{"compound": "InSb3S6", "space_group": "P21/m", "system": "sheet, 2 layers", "method": "HSE06+D3(BJ)", "remark": "doubtful: the cells may differ in a second way, such as a distortion that only some of them made, so their differences needn't come from the stated change", "calculated smallest direct gap [eV]": 1.733}
{"compound": "Al2SiS", "space_group": "I-42d", "system": "(110) surface, 3.9 Å film", "method": "HSE06", "calculated smallest direct gap [eV]": 2.155}